{"compound": "Pt2B", "space_group": "P63/mmc, hexagonal", "system": "Cl replacing B, 1 in 8", "method": "MS-PBEl", "remark": "doubtful: it includes the strain energy of another functional's geometry", "substitution energy [eV]": 4.71}
{"compound": "ScZrRh6", "space_group": "P4/mmm, tetragonal", "system": "neutral missing Rh atom (site 2 of 2), 32-atom cell", "method": "r2SCAN", "density of states within about 0.4 eV of the Fermi level [states/eV per atom]": 0.891}
{"compound": "CsCl-type LaTl", "space_group": "Pm-3m", "system": "neutral B interstitial, 32-atom cell, La-rich", "method": "vdW-DF3-opt2", "remark": "doubtful: it includes the strain energy of another functional's geometry", "formation energy [eV]": 1.19}
{"compound": "RhBiS2", "space_group": "R-3m, rhombohedral", "system": "O replacing S, 1 in 14", "method": "SevenNet-0 (machine-learned potential)", "substitution energy [eV]": -0.71}